First-principles data

## water attack on SiH$_2$(OSiH$_3$)–OSiH$_3$ (molecular model of hydridosilsesquioxane) in the aqueous phase with cleavage of the Si–O bond, associative mechanism, in pure water, 3 extra water molecules treated explicitly
DLPNO-CCSD(T)/CBS//B3LYP-D4 plus ωB97M-V/SMD solvation results
remark: this method missed its lab check
relative Gibbs energy of the pre-reactive complex (25 °C, separated reactants as zero): 29.2 kJ mol⁻¹
Gibbs energy change from the separated reactants to the first intermediate (adduct) at 25 °C: 50.9 kJ mol⁻¹
relative Gibbs energy of TS2 (hydrogen transfer, 25 °C, separated reactants as zero): 86.8 kJ mol⁻¹
Gibbs energy ΔG of the 2nd intermediate (addition complex) relative to the infinitely separated reactants at 25 °C: 84.6 kJ mol⁻¹
G(product complex) − G(separated reactants) at 25 °C: 36.5 kJ mol⁻¹

## the aqueous cleavage of the Si-Si bond of SiH2(OH)-SiH(SiH3)2 (a cluster model of silicon) by HF2⁻, 3 further explicit waters, etchant at 1 mol/L, associative path
ωB97M-V/SMD//B3LYP-D4 results
remark: this method missed its lab check
relative Gibbs energy of the pre-reactive complex (25 °C, separated reactants as zero): 18.9 kJ mol⁻¹
Gibbs free energy change at 25 °C from the separated reactants to transition state 1 (Si-F bond-forming step): 49.7 kJ mol⁻¹
Gibbs energy change from the separated reactants to the first intermediate (adduct) at 25 °C: 29.0 kJ mol⁻¹
free energy of the Si–Si cleavage transition state TS2 at 25 °C relative to the reactants at infinite separation: 39.2 kJ mol⁻¹
ΔG(separated reactants → Int2) at 25 °C, with the bond cleaved and a new substituent on the central atom: 33.1 kJ mol⁻¹
Gibbs free energy of TS3 (H transfer) relative to the separated reactants at 25 °C: 36.7 kJ mol⁻¹

## aqueous SiH$_3$-NHSiH$_3$ + H$_3$O⁺ reaction (acid hydrolysis of the Si–N bond, cluster model of hydrogen-rich nitride or polysilazane), explicit solvation by 3 further H2O, 1 mol dm⁻³ etchant, by an associative mechanism
r2SCAN-D4/SMD//B3LYP-D4 results
remark: this method missed its lab check
relative Gibbs energy of the pre-reactive complex (25 °C, separated reactants as zero): 33.4 kJ mol⁻¹
free energy ΔG of the reaction intermediate referenced to infinitely separated reactants (adduct, 25 °C): 12.8 kJ mol⁻¹
G(product complex) − G(separated reactants) at 25 °C: -25.9 kJ mol⁻¹

## aqueous cleavage of the Hf-O bond of Hf(OH)3-OZr(OH)3 (a cluster model of doped or mixed HfO2) by HF with H3O⁺, reactants plus 3 explicit H2O, preformed etchant complex conc. 1 M, incoming group attaches to the metal first
r2SCAN-D4/SMD//B3LYP-D4 results
remark: this method missed its lab check; includes the metal's uptake of water; the metal may hold too few waters; forms with a further bridge, which can be much lower, were left out
relative Gibbs energy of the pre-reactive complex (25 °C, separated reactants as zero): -113.0 kJ mol⁻¹
Gibbs free energy change at 25 °C from the separated reactants to transition state 1 (Hf-F bond-forming step): -103.1 kJ mol⁻¹
ΔG for forming the first intermediate, with the bond unbroken and a new non-water ligand on the metal, from the separate reactants at 25 °C: -168.6 kJ mol⁻¹
relative Gibbs energy of TS2 (2 H transfers, 25 °C, separated reactants = 0): -121.0 kJ mol⁻¹
Gibbs free energy of the second intermediate (bond intact, new non-water ligand on the metal) relative to the separated reactants at 25 °C: -176.5 kJ mol⁻¹
relative Gibbs energy of TS3 (Hf-O scission, 25 °C, separated reactants = 0): -113.0 kJ mol⁻¹

## aqueous cleavage of the Ti-N bond of Ti(OH)3-NHTi(OH)3 (a cluster model of the oxidised surface of a nitride of Ti) by water (helped by NH3), reactants plus 3 explicit H2O, etchant conc. 1 M, hydrolysis route
r2SCAN-D4/SMD//B3LYP-D4 results
remark: this method missed its lab check; includes the metal's uptake of water; the metal may hold too few waters; forms with a further bridge, which can be much lower, were left out
relative Gibbs energy of the pre-reactive complex (25 °C, separated reactants as zero): -44.8 kJ mol⁻¹
activation free energy ΔG‡ for breaking the Ti-N bond at 25 °C (referenced to infinitely separated reactants): -22.8 kJ mol⁻¹
G(product complex) − G(separated reactants) at 25 °C: -106.9 kJ mol⁻¹

## the aqueous cleavage of the In-P bond of In(OH)2(H2O)-PH2 (a cluster model of InP) by HF, 3 further explicit waters, etchant at 1 mol/L, a path on which the metal first binds the new group
ωB97M-V/SMD//B3LYP-D4 results
remark: this method missed its lab check; includes the metal's uptake of water; the metal may hold too few waters
relative Gibbs energy of the pre-reactive complex (25 °C, separated reactants as zero): -21.9 kJ mol⁻¹
free energy ΔG at 25 °C of the first activated complex, for transfer of H, taking the separated reactants as zero: 49.9 kJ mol⁻¹
Gibbs energy of the first intermediate relative to the separated reactants (with the bond whole and no new group other than water on the metal, 25 °C): 9.1 kJ/mol
Gibbs free energy of the second intermediate (bond intact, new non-water ligand on the metal) relative to the separated reactants at 25 °C: -2.1 kJ mol⁻¹
relative Gibbs energy of TS3 (In-P scission, 25 °C, separated reactants = 0): 4.8 kJ mol⁻¹
G(product complex) − G(separated reactants) at 25 °C: -0.6 kJ mol⁻¹

## the aqueous cleavage of the Al-N bond of Al(OH)2(H2O)-NHAl(OH)2(H2O) (a cluster model of AlN) by H3PO4, 3 further explicit waters, etchant at 1 mol/L, a path on which the metal first binds the new group
ωB97M-V/C-PCM//B3LYP-D4 results
remark: this method missed its lab check; includes the metal's uptake of water; the metal may hold too few waters; forms with a further bridge, which can be much lower, were left out
relative Gibbs energy of the pre-reactive complex (25 °C, separated reactants as zero): -12.7 kJ mol⁻¹
Gibbs free energy change at 25 °C from the separated reactants to transition state 1 (Al-O bond-forming step): -9.1 kJ mol⁻¹
ΔG(INT) relative to isolated reactants (bond unbroken, new metal-bound group other than H₂O, T = 25 °C): -64.9 kJ mol⁻¹
G$_{rel}$(TS2) at 25 °C (Al–N bond rupture, isolated reactants = 0): -14.6 kJ mol⁻¹
G(product complex) − G(separated reactants) at 25 °C: -93.3 kJ mol⁻¹

## EDA-assisted Si–Si hydrolysis step in aqueous silicon etching (cluster model Si(SiH$_3$)(OH)$_2$-SiH$_3$), explicit solvation by 3 further H2O, 1 mol dm⁻³ etchant, by an associative mechanism
ωB97M-V/C-PCM//B3LYP-D4 results
remark: this method missed its lab check
relative Gibbs energy of the pre-reactive complex (25 °C, separated reactants as zero): 5.8 kJ mol⁻¹
ΔG$_{TS1}$ vs. isolated reactants (Si–O bond making plus 2 H transfers, T = 25 °C): 52.7 kJ mol⁻¹
Gibbs energy change from the separated reactants to the first intermediate (adduct) at 25 °C: 23.9 kJ mol⁻¹
free energy of the Si–Si cleavage transition state TS2 at 25 °C relative to the reactants at infinite separation: 27.0 kJ mol⁻¹
ΔG(separated reactants → Int2) at 25 °C, with the bond cleaved and a new substituent on the central atom: -2.0 kJ mol⁻¹
Gibbs free energy of TS3 (H transfer) relative to the separated reactants at 25 °C: 1.1 kJ mol⁻¹

## aqueous reaction Si(OH)$_3$-OH + HF (Si-O bond cleavage), explicit solvation by 3 further H2O, 1 mol dm⁻³ etchant, by an associative mechanism
r2SCAN-D4/SMD//B3LYP-D4 results
remark: this method missed its lab check
relative Gibbs energy of the pre-reactive complex (25 °C, separated reactants as zero): 10.9 kJ mol⁻¹
Gibbs free energy change at 25 °C from the separated reactants to transition state 1 (Si-F bond-forming step): 57.3 kJ mol⁻¹
Gibbs energy change from the separated reactants to the first intermediate (adduct) at 25 °C: 25.2 kJ mol⁻¹
Gibbs energy ΔG of the 2nd intermediate (addition complex) relative to the infinitely separated reactants at 25 °C: 16.9 kJ mol⁻¹
relative Gibbs energy of TS3 (Si-O scission, 25 °C, separated reactants = 0): 25.2 kJ mol⁻¹
G(product complex) − G(separated reactants) at 25 °C: -6.7 kJ mol⁻¹

## the aqueous cleavage of the Ge-Ge bond of GeH(OH)2-GeH3 (a cluster model of germanium) by F⁻, 3 further explicit waters, etchant at 1 mol/L, associative path
ωB97M-V/C-PCM//B3LYP-D4 results
remark: this method missed its lab check
relative Gibbs energy of the pre-reactive complex (25 °C, separated reactants as zero): 20.6 kJ mol⁻¹
Gibbs energy change from the separated reactants to the first intermediate (adduct) at 25 °C: 28.8 kJ mol⁻¹
free energy of the Ge–Ge cleavage transition state TS2 at 25 °C relative to the reactants at infinite separation: 93.3 kJ mol⁻¹
ΔG(separated reactants → Int2) at 25 °C, with the bond cleaved and a new substituent on the central atom: 91.9 kJ mol⁻¹
TS3 free energy referenced to the free reactants (Ge-O bond making, 25 °C): 94.2 kJ mol⁻¹
G$_{rel}$ of intermediate 3 (bond cleaved, new substituent on the central atom, 25 °C, zero at isolated reactants): 84.9 kJ mol⁻¹

## corner-site Si–N bond hydrolysis of SiH-NH in the Si$_4$(NH)$_6$ cage (cluster representing silicon nitride, H substituents on the other corners, water as solvent, H$_3$PO$_4$ as promoter), explicit solvation by 3 further H2O, 1 mol dm⁻³ etchant, by an associative mechanism
ωB97M-V/SMD//B3LYP-D4 results
remark: this method missed its lab check
relative Gibbs energy of the pre-reactive complex (25 °C, separated reactants as zero): -4.0 kJ mol⁻¹
free energy ΔG of the reaction intermediate referenced to infinitely separated reactants (adduct, 25 °C): -9.3 kJ mol⁻¹
G(product complex) − G(separated reactants) at 25 °C: -116.6 kJ mol⁻¹

## aqueous-phase scission of the yttrium–oxygen bond in YF$_2$(H$_2$O)-OY(OH)$_2$(H$_2$O) (a molecular model for Y$_2$O$_3$) by the HF$_2$⁻ ion, with 3 extra explicit water molecules and 1 M etchant, route where the new group first attaches to the metal
LC-ωPBE-D3(BJ)/SMD//B3LYP-D4 results
remark: this method missed its lab check; includes the metal's uptake of water; the metal may hold too few waters; forms with a further bridge, which can be much lower, were left out
relative Gibbs energy of the pre-reactive complex (25 °C, separated reactants as zero): -83.0 kJ mol⁻¹
Gibbs free energy change at 25 °C from the separated reactants to transition state 1 (Y-F bond-forming step): -57.5 kJ mol⁻¹
ΔG for forming the first intermediate, with the bond unbroken and a new non-water ligand on the metal, from the separate reactants at 25 °C: -116.3 kJ mol⁻¹
relative free energy of TS2 at 25 °C (Y-F bond formation, separated reactants taken as zero): -83.2 kJ mol⁻¹
Gibbs free energy of the second intermediate (bond intact, new non-water ligand on the metal) relative to the separated reactants at 25 °C: -128.1 kJ mol⁻¹
G(product complex) − G(separated reactants) at 25 °C: -91.5 kJ mol⁻¹

## Ge(OH)$_3$-NHGe(OH)$_3$ + H$_2$O$_2$ reaction (aq, Ge–N cleavage, O–O retained, cluster model of oxidized Ge nitride surface), explicit solvation by 3 further H2O, 1 mol dm⁻³ etchant, by an associative mechanism
LC-ωPBE-D3(BJ)/SMD//B3LYP-D4 results
remark: this method missed its lab check
relative Gibbs energy of the pre-reactive complex (25 °C, separated reactants as zero): 14.9 kJ mol⁻¹
Gibbs energy change from the separated reactants to the first intermediate (adduct) at 25 °C: 59.4 kJ mol⁻¹
relative Gibbs energy of TS2 (hydrogen transfer, 25 °C, separated reactants as zero): 59.7 kJ mol⁻¹
Gibbs energy ΔG of the 2nd intermediate (addition complex) relative to the infinitely separated reactants at 25 °C: 15.5 kJ mol⁻¹
relative Gibbs energy of TS3 (Ge-N scission, 25 °C, separated reactants = 0): 40.0 kJ mol⁻¹
G(product complex) − G(separated reactants) at 25 °C: 14.6 kJ mol⁻¹

## the aqueous cleavage of the Si-C bond of Si(CH3)3-CH3 (a cluster model of a low-k organosilicate) by acid hydrolysis with H3O⁺, 3 further explicit waters, etchant at 1 mol/L, dissociative path
ωB97M-V/C-PCM//B3LYP-D4 results
remark: this method missed its lab check; probably too high, as the hydronium must stay beside the bond
relative Gibbs energy of the pre-reactive complex (25 °C, separated reactants as zero): 46.3 kJ mol⁻¹
Gibbs energy of the first transition state relative to the separated reactants (Si-C breaks and H transfer, 25 °C): 158.6 kJ/mol
free-energy change at 25 °C from the separated reactants to the intermediate with the bond broken and the site left vacant: 133.3 kJ mol⁻¹
free energy of the Si–O bond-forming/H-transfer transition state TS2 at 25 °C relative to the reactants at infinite separation: 132.7 kJ mol⁻¹
G(product complex) − G(separated reactants) at 25 °C: -54.2 kJ mol⁻¹

## aqueous-phase oxidation of Si(SiH$_3$)$_2$(OH)-SiH$_3$ (a model cluster for silicon) by HO$_2$⁻ at the Si-Si bond, multistep oxidation pathway, [etchant] = 1 M, without additional explicit water
PBE0-D3(BJ)/SMD//B3LYP-D4 results
remark: this method missed its lab check; with so few waters the separated reactants lie too high, so the etchant seems too reactive
relative Gibbs energy of the pre-reactive complex (25 °C, separated reactants as zero): -36.7 kJ mol⁻¹
free energy of TS1 (Si–O formation with H transfer) relative to the isolated reactants at 25 °C: 13.3 kJ mol⁻¹
free energy ΔG of the reaction intermediate referenced to infinitely separated reactants (adduct, 25 °C): -29.2 kJ mol⁻¹
G(TS2) − G(separated reactants) for Si–O bond making, Si–Si and O–O bond breaking and H transfer at 25 °C: -22.3 kJ mol⁻¹
G(product complex) − G(separated reactants) at 25 °C: -525.4 kJ mol⁻¹

## breaking of the Ge-H bond by aqueous HF$_2$⁻ in germanium modeled as the cluster GeH(GeH$_3$)(OH)-H, 3 additional explicit water molecules, 1 M etchant, direct pathway without adduct formation
r2SCAN-D4/SMD//B3LYP-D4 results
remark: this method missed its lab check
relative Gibbs energy of the pre-reactive complex (25 °C, separated reactants as zero): 14.3 kJ mol⁻¹
transition-state Gibbs energy with respect to the separated reactants at 25 °C (Ge-F bond forming, Ge-H bond breaking, hydrogen transfer): 99.3 kJ mol⁻¹
G(product complex) − G(separated reactants) at 25 °C: -12.5 kJ mol⁻¹

## aqueous cleavage of the Si-C bond of Si(OH)3-CH2Cl (a cluster model of a low-k film, as made or after a plasma) by HF, explicit solvation by 3 further H2O, 1 mol dm⁻³ etchant, by an associative mechanism
PBE0-D3(BJ)/SMD//B3LYP-D4 results
remark: this method missed its lab check
relative Gibbs energy of the pre-reactive complex (25 °C, separated reactants as zero): 11.7 kJ mol⁻¹
ΔG$_{TS1}$ vs. isolated reactants (Si–F bond making plus 2 H transfers, T = 25 °C): 56.7 kJ mol⁻¹
free energy ΔG of the reaction intermediate referenced to infinitely separated reactants (adduct, 25 °C): 39.1 kJ mol⁻¹
ΔG(TS2) vs. separated reactants (Si–C scission, 2 H transfers, 25 °C): 143.3 kJ mol⁻¹
G(product complex) − G(separated reactants) at 25 °C: -97.9 kJ mol⁻¹

## the aqueous cleavage of the In-N bond of In(OH)F(H2O)-NHIn(OH)2(H2O) (a cluster model of InN) by HF, 3 further explicit waters, etchant at 1 mol/L, a path on which the metal first binds the new group
r2SCAN-D4/SMD//B3LYP-D4 results
remark: this method missed its lab check; includes the metal's uptake of water; the metal may hold too few waters; forms with a further bridge, which can be much lower, were left out
relative Gibbs energy of the pre-reactive complex (25 °C, separated reactants as zero): -66.9 kJ mol⁻¹
ΔG‡ of the first step (concerted In–F formation and In–O cleavage) measured from the separated reactants at 25 °C: -31.0 kJ mol⁻¹
ΔG(INT) relative to isolated reactants (bond unbroken, new metal-bound group other than H₂O, T = 25 °C): -73.5 kJ mol⁻¹
ΔG‡ of the second TS (In–N scission with H transfer, 25 °C) measured from the separated reactants: -21.2 kJ mol⁻¹
G(product complex) − G(separated reactants) at 25 °C: -78.2 kJ mol⁻¹

## splitting of the silicon model compound SiH(OH)$_2$-SiH$_3$ at the Si-Si bond by HF in water, explicit solvation by 3 further H2O, 1 mol dm⁻³ etchant, by an associative mechanism
PBE0-D3(BJ)/SMD//B3LYP-D4 results
remark: this method missed its lab check
relative Gibbs energy of the pre-reactive complex (25 °C, separated reactants as zero): 16.5 kJ mol⁻¹
free energy of TS1 (Si–F formation with H transfer) relative to the isolated reactants at 25 °C: 51.6 kJ mol⁻¹
free energy ΔG of the reaction intermediate referenced to infinitely separated reactants (adduct, 25 °C): 44.6 kJ mol⁻¹
relative Gibbs energy of TS2 at 25 °C (Si-Si bond cleavage and 3 H transfers, separated reactants = 0): 69.9 kJ mol⁻¹
G(product complex) − G(separated reactants) at 25 °C: -99.0 kJ mol⁻¹

## the aqueous cleavage of the Si-O bond of Si(NH2)2(OH)-OSiH3 (a cluster model of silicon oxynitride) by water, 3 further explicit waters, in pure water, associative path
LC-ωPBE-D3(BJ)/SMD//B3LYP-D4 results
remark: this method missed its lab check
relative Gibbs energy of the pre-reactive complex (25 °C, separated reactants as zero): 13.5 kJ mol⁻¹
ΔG$_{TS1}$ vs. isolated reactants (Si–O bond making plus 2 H transfers, T = 25 °C): 55.5 kJ mol⁻¹
Gibbs energy change from the separated reactants to the first intermediate (adduct) at 25 °C: -12.5 kJ mol⁻¹
relative Gibbs energy of TS2 (hydrogen transfer, 25 °C, separated reactants as zero): 8.8 kJ mol⁻¹
Gibbs energy ΔG of the 2nd intermediate (addition complex) relative to the infinitely separated reactants at 25 °C: 1.2 kJ mol⁻¹
TS3 free energy relative to the reactants at infinite separation (Si-O bond-forming step with H transfer, T = 25 °C): 47.8 kJ mol⁻¹

## aqueous cleavage of the Ge-Cl bond of Ge(OH)3-Cl by H2O2 (keeping its O-O bond), explicit solvation by 3 further H2O, 1 mol dm⁻³ etchant, by an associative mechanism
LC-ωPBE-D3(BJ)/SMD//B3LYP-D4 results
remark: this method missed its lab check
relative Gibbs energy of the pre-reactive complex (25 °C, separated reactants as zero): 19.1 kJ mol⁻¹
free energy of TS1 (Ge–O formation with H transfer) relative to the isolated reactants at 25 °C: 46.1 kJ mol⁻¹
free energy ΔG of the reaction intermediate referenced to infinitely separated reactants (adduct, 25 °C): 40.3 kJ mol⁻¹
G$_{rel}$(TS2) at 25 °C (Ge–Cl bond rupture, isolated reactants = 0): 56.4 kJ mol⁻¹
G(product complex) − G(separated reactants) at 25 °C: 38.9 kJ mol⁻¹

## aqueous-phase hydrolysis of the Nb-O linkage by water in the NbO(OH)₂-ONbO(OH)₂ cluster representing Nb₂O₅, hydrolysis in pure water, 3 additional explicit water molecules
LC-ωPBE-D3(BJ)/SMD//B3LYP-D4 results
remark: this method missed its lab check; includes the metal's uptake of water; the metal may hold too few waters; forms with a further bridge, which can be much lower, were left out
relative Gibbs energy of the pre-reactive complex (25 °C, separated reactants as zero): -12.8 kJ mol⁻¹
activation free energy ΔG‡ for breaking the Nb-O bond at 25 °C (referenced to infinitely separated reactants): 36.4 kJ mol⁻¹
G(product complex) − G(separated reactants) at 25 °C: 25.4 kJ mol⁻¹

## aqueous-phase H$_2$O$_2$ oxidation of the Si(OH)F$_2$-SiH$_3$ cluster model of Si at its Si-Si bond, 3 extra explicit H2O, [etchant] = 1 M, multistep oxidation pathway
ωB97M-V/SMD//B3LYP-D4 results
remark: this method missed its lab check
relative Gibbs energy of the pre-reactive complex (25 °C, separated reactants as zero): 20.7 kJ mol⁻¹
free energy ΔG of the reaction intermediate referenced to infinitely separated reactants (adduct, 25 °C): 48.0 kJ mol⁻¹
G(TS2) − G(separated reactants) for Si–O bond making, Si–Si and O–O bond breaking and H transfer at 25 °C: 75.8 kJ mol⁻¹
G(product complex) − G(separated reactants) at 25 °C: -522.0 kJ mol⁻¹

## the aqueous cleavage of the Si-O bond of Si(OH)2F-OSi(OH)3 (a cluster model of SiO2) by OH⁻, no further explicit waters, etchant at 1 mol/L, associative path
r2SCAN-D4/SMD//B3LYP-D4 results
remark: this method missed its lab check; with so few waters the separated reactants lie too high, so the etchant seems too reactive
relative Gibbs energy of the pre-reactive complex (25 °C, separated reactants as zero): -87.3 kJ mol⁻¹
free energy of TS1 (Si–O formation with H transfer) relative to the isolated reactants at 25 °C: -54.1 kJ mol⁻¹
free energy ΔG of the reaction intermediate referenced to infinitely separated reactants (adduct, 25 °C): -88.7 kJ mol⁻¹
G$_{rel}$(TS2) at 25 °C (Si–O bond rupture, isolated reactants = 0): -52.2 kJ mol⁻¹
G(product complex) − G(separated reactants) at 25 °C: -71.9 kJ mol⁻¹

## water-induced In–Sb bond scission in aqueous In(OH)$_2$(H$_2$O)-SbH$_2$ (a molecular model of InSb), 3 extra explicit H2O, pure water, hydrolysis reaction
LC-ωPBE-D3(BJ)/SMD//B3LYP-D4 results
remark: this method missed its lab check; includes the metal's uptake of water; the metal may hold too few waters
relative Gibbs energy of the pre-reactive complex (25 °C, separated reactants as zero): -4.5 kJ mol⁻¹
Gibbs energy of the first transition state relative to the separated reactants (2 H transfers, 25 °C): 105.1 kJ/mol
G(intermediate) − G(separated reactants) at 25 °C (bond intact, no new metal-bound group other than water): 50.9 kJ mol⁻¹
G(product complex) − G(separated reactants) at 25 °C: 55.0 kJ mol⁻¹

## cleavage of the Si-N bond in Si(OH)$_3$-N(SiH$_3$)$_2$ (Si3N4 cluster model) by aqueous HF in the presence of HCl, 3 additional explicit water molecules, 1 M preassociated etchant, associative pathway
PBE0-D3(BJ)/SMD//B3LYP-D4 results
remark: this method missed its lab check
relative Gibbs energy of the pre-reactive complex (25 °C, separated reactants as zero): 12.0 kJ mol⁻¹
free energy of TS1 (Si–F formation with H transfer) relative to the isolated reactants at 25 °C: 56.9 kJ mol⁻¹
free energy ΔG of the reaction intermediate referenced to infinitely separated reactants (adduct, 25 °C): 5.6 kJ mol⁻¹
G$_{rel}$(TS2) at 25 °C (Si–N bond rupture, isolated reactants = 0): 9.4 kJ mol⁻¹
G(product complex) − G(separated reactants) at 25 °C: -43.2 kJ mol⁻¹

## aqueous cleavage of the Si-O bond of Si(CH3)2(CH2OC(O)(C(CH3)(=CH2)))-OCH3 by acid hydrolysis with H3O⁺, explicit solvation by 3 further H2O, 1 mol dm⁻³ etchant, by an associative mechanism
r2SCAN-D4/SMD//B3LYP-D4 results
remark: this method missed its lab check
relative Gibbs energy of the pre-reactive complex (25 °C, separated reactants as zero): 14.3 kJ mol⁻¹
free energy of TS1 (Si–O formation with H transfer) relative to the isolated reactants at 25 °C: 56.8 kJ mol⁻¹
free energy ΔG of the reaction intermediate referenced to infinitely separated reactants (adduct, 25 °C): 55.9 kJ mol⁻¹
ΔG‡ of the second TS (Si–O scission with H transfer, 25 °C) measured from the separated reactants: 54.9 kJ mol⁻¹
G(product complex) − G(separated reactants) at 25 °C: 11.1 kJ mol⁻¹

## aqueous-phase scission of the aluminum–oxygen bond in Al(OH)F(H$_2$O)-OAl(OH)$_2$(H$_2$O) (a molecular model for Al$_2$O$_3$) by the HF$_2$⁻ ion, with 3 extra explicit water molecules and 1 M etchant, route where the new group first attaches to the metal
LC-ωPBE-D3(BJ)/SMD//B3LYP-D4 results
remark: this method missed its lab check; includes the metal's uptake of water; the metal may hold too few waters; forms with a further bridge, which can be much lower, were left out
relative Gibbs energy of the pre-reactive complex (25 °C, separated reactants as zero): 3.5 kJ mol⁻¹
free energy of TS1 (Al–F formation with H transfer) relative to the isolated reactants at 25 °C: 14.7 kJ mol⁻¹
ΔG for forming the first intermediate, with the bond unbroken and a new non-water ligand on the metal, from the separate reactants at 25 °C: -55.8 kJ mol⁻¹
relative free energy of TS2 at 25 °C (Al-F bond formation, separated reactants taken as zero): -22.2 kJ mol⁻¹
Gibbs free energy of the second intermediate (bond intact, new non-water ligand on the metal) relative to the separated reactants at 25 °C: -80.9 kJ mol⁻¹
relative Gibbs energy of TS3 (Al-O scission, 25 °C, separated reactants = 0): -40.0 kJ mol⁻¹

## aqueous reaction Si(NH$_2$)$_2$(OH)-NHSiH$_3$ + H$_2$PO$_4$⁻ (Si–N scission, SiN_x cluster model), explicit solvation by 3 further H2O, 1 mol dm⁻³ etchant, by an associative mechanism
r2SCAN-D4/SMD//B3LYP-D4 results
remark: this method missed its lab check
relative Gibbs energy of the pre-reactive complex (25 °C, separated reactants as zero): -3.9 kJ mol⁻¹
free energy of TS1 (Si–O formation with H transfer) relative to the isolated reactants at 25 °C: 29.4 kJ mol⁻¹
Gibbs energy change from the separated reactants to the first intermediate (adduct) at 25 °C: -34.2 kJ mol⁻¹
relative Gibbs energy of TS2 (hydrogen transfer, 25 °C, separated reactants as zero): -15.4 kJ mol⁻¹
Gibbs energy ΔG of the 2nd intermediate (addition complex) relative to the infinitely separated reactants at 25 °C: -22.0 kJ mol⁻¹
G(product complex) − G(separated reactants) at 25 °C: -33.1 kJ mol⁻¹

## Si–Si bond rupture on H₂O attack in aqueous medium (silicon represented by the cluster Si(OH)$_3$–SiH$_3$), associative mechanism, in pure water, 4 extra water molecules treated explicitly
ωB97M-V/C-PCM//B3LYP-D4 results
remark: this method missed its lab check
relative Gibbs energy of the pre-reactive complex (25 °C, separated reactants as zero): 11.9 kJ mol⁻¹
free energy ΔG of the reaction intermediate referenced to infinitely separated reactants (adduct, 25 °C): 54.7 kJ mol⁻¹
relative Gibbs energy of TS2 at 25 °C (Si-Si bond cleavage and 2 H transfers, separated reactants = 0): 98.0 kJ mol⁻¹
G(product complex) − G(separated reactants) at 25 °C: -97.9 kJ mol⁻¹

## aqueous cleavage of the Si-O bond of Si(CH3)-O at a corner of the cage Si4O6, whose other corners bear H (a cluster model of a low-k organosilicate) by F⁻, explicit solvation by 3 further H2O, 1 mol dm⁻³ etchant, by an associative mechanism
LC-ωPBE-D3(BJ)/SMD//B3LYP-D4 results
remark: this method missed its lab check
relative Gibbs energy of the pre-reactive complex (25 °C, separated reactants as zero): 42.2 kJ mol⁻¹
Gibbs free energy change at 25 °C from the separated reactants to transition state 1 (Si-F bond-forming step): 48.5 kJ mol⁻¹
free energy ΔG of the reaction intermediate referenced to infinitely separated reactants (adduct, 25 °C): 31.6 kJ mol⁻¹
G$_{rel}$(TS2) at 25 °C (Si–O bond rupture, isolated reactants = 0): 45.2 kJ mol⁻¹
G(product complex) − G(separated reactants) at 25 °C: -17.4 kJ mol⁻¹

## aqueous-phase scission of the silicon–germanium bond in SiH$_2$(GeH$_3$)-GeH$_3$ (a molecular model for SiGe) by the H$_2$F$_3$⁻ ion, explicit solvation by 3 further H2O, 1 mol dm⁻³ etchant, by an associative mechanism
ωB97M-V/SMD//B3LYP-D4 results
remark: this method missed its lab check
relative Gibbs energy of the pre-reactive complex (25 °C, separated reactants as zero): 28.9 kJ mol⁻¹
ΔG$_{TS1}$ vs. isolated reactants (Si–F bond making plus 2 H transfers, T = 25 °C): 68.7 kJ mol⁻¹
Gibbs energy change from the separated reactants to the first intermediate (adduct) at 25 °C: 56.2 kJ mol⁻¹
ΔG(separated reactants → Int2) at 25 °C, with the bond cleaved and a new substituent on the central atom: 79.1 kJ mol⁻¹
ΔG(separated reactants → TS3) at 25 °C with 4 H transfers in TS3: 89.0 kJ mol⁻¹
G(product complex) − G(separated reactants) at 25 °C: -49.0 kJ mol⁻¹